We ran PBEsol on In₅Sn₆ (C2/m) and found that its volume per atom is 27 Å³/atom.
When AlF₂H₄Lu (I4/mmm) is calculated with PBEsol+D3(BJ), the electron effective mass m* is 0.72 m_e.
When a (101̄0)-oriented Ga₃Ge₂La₃Pd surface (P6̄2m) (film thickness 18.8 Å) is calculated with r2SCAN, the density of states N(E) averaged over approximately EF ± 0.2 eV is 0.457 states/eV per atom.
We ran GW (G₀W₀@r2SCAN) on the neutral Se vacancy in spinel magnesium indium selenide (supercell size: 28 atoms) and found that its calculated largest energy gap near the Fermi level is 1.687 eV and its calculated energy gap between occupied and unoccupied states is 1.687 eV.
We ran PBEsol on the (100) surface of Y2Rh2Au (P4/mbm) (7.1 Å film) and found that its density of states N(E) averaged over approximately EF ± 0.2 eV is 0.611 states/eV per atom.
When Cr₅Fe₃Mn₃Si₅ (R3m) is calculated with MACE-MPA-0 (machine-learned potential), the formation enthalpy is -0.3 eV per atom.
When the neutral C vacancy (site 1 of 2) in C₃N₂Zr₆ (C2/m) (33-atom cell, chemical potentials of the pure elements) is calculated with HSE06 (remark: doubtful: it includes the strain energy of another functional's geometry), the defect formation enthalpy ΔHf is 2.9 eV.
When the (100) surface of SrPt2Zn4 (P42/mnm) (11.5 Å film) is calculated with r2SCAN, the surface energy σ is 1.3 J/m^2.
We ran HISS on a (010) film of MnFe3Co (about 8 Å thick (on the ordered crystal's own axes)) and found that its density of states N(E) averaged over approximately EF ± 0.2 eV is 0.191 states/eV per atom, its spin polarisation in the vicinity of the Fermi level is 9.73 % and its highest spin magnetic moment among all atomic sites is 4.012 μ_B.
When CdHg₄Te₅ (I4̄m2) is calculated with PBEsol, the single-crystal elastic constant C44 is 19.96 GPa, the polycrystalline Poisson's ratio ν (Hill average) is 0.353, the polycrystalline longitudinal elastic wave velocity vl is 2.852 km/s, the polycrystalline shear wave velocity is 1.360 km/s and the elastic Debye temperature θD is 139.6 K.
When the (10-10) surface of AuInBi (P63mc) (7.8 Å film) is calculated with PBEsol, the calculated band gap is 0.0 eV.
We ran PBEsol on Zn incorporated on the B sublattice (site 1 of 2) in AlBGaP₃ (P3m1) (1-in-6 replacement) and found that its calculated largest energy gap near the Fermi level is 0.795 eV and its calculated energy gap between occupied and unoccupied states is 0.000 eV.
When Re substituting for Si (site 1 of 2) in SiO2 (Ibam) (1 in 12) is calculated with HSE06, the unit-cell edge length a is 5.075 Å, the b lattice parameter is 11.19 Å, the c is 8.765 Å, the average bond length at the dopant site (4 nearest neighbors) is 1.875 Å and the relative change in mean atomic volume is 1.586 %.
When the (001) surface of In2BiTe (Cmcm) (6.1 Å film) is calculated with PET-OMat-S (machine-learned potential), the surface energy σ is 0.1 J/m^2.
We ran rev-vdW-DF2 on a (112̄0)-oriented HfIn₂Pd₄Zr surface (P6̄m2) (film thickness 11.2 Å) and found that its WF is 4.6 eV.
When Th2Ge (I4/mcm) is calculated with r2SCAN, the density of states N(E) averaged over approximately EF ± 0.2 eV is 0.614 states/eV per atom.
We ran SevenNet-0 (machine-learned potential) on CoCuRu (P3̄m1) and found that its lowest zone-center optical phonon frequency (negative if imaginary) is 40.54 cm-1.
When Cd₃S₂Se₃Zn₂ (Cm) is calculated with Stillinger-Weber (force field), the volume per atom is 24 Å³/atom.
When Hf3AlN (Cmcm) is calculated with N12, the density of states N(E) averaged over approximately EF ± 0.4 eV is 0.490 states/eV per atom.
When a (1 1 0)-oriented Bi₂InY surface (P4/mmm) (film thickness 8.8 Å) is calculated with WC (remark: doubtful: it includes the strain energy of another functional's geometry), the surface energy σ is 0.5 J/m^2.
We ran HSE12 on a (010) film of RbCo3O6 (about 13 Å thick (on the ordered crystal's own axes)) and found that its highest spin magnetic moment among all atomic sites is 2.549 μ_B.
We ran r2SCAN+SOC on neutral B at an interstitial site in Al₉Hf₂Sc (P4/mmm) (24-atom cell, chemical potentials of the pure elements) (remark: doubtful: it includes the strain energy of another functional's geometry) and found that its defect formation enthalpy ΔHf is 1.4 eV.
We ran r2SCAN on a neutral Mn vacancy in RbMnP (P4/nmm) (24-atom cell, from the pure elements) (remark: doubtful: it includes the strain energy of another functional's geometry) and found that its defect formation enthalpy ΔHf is 1.0 eV.
When the (110) surface of Cu3BiSe4 (Pmn21) (10.4 Å film) is calculated with HSE06, the density of states N(E) averaged over approximately EF ± 0.2 eV is 0.485 states/eV per atom.